Task: estimate the r²SCAN result for an O atom (bonded to 1 In, 1 Ga and 2 Zn; 2.64 Å from the defect) at an O vacancy holding one H (charge -1; as H on metal; the missing O was bonded to 2 In and 1 Zn; nearest metals Zn at 1.4 Å, Ga at 1.5 Å, In at 2.4 Å, Zn at 2.9 Å and Zn at 3.5 Å) in amorphous InGaZnO4 (cooled at 3 K/ps) (remark: such values missed their lab check; a learned potential made the glass; metals trap two of the electrons, and in HSE06 such forms are almost never as stable as charge +1).
Answer: C_Q(¹⁷O) 2.45 MHz and EFG asymmetry parameter η 0.80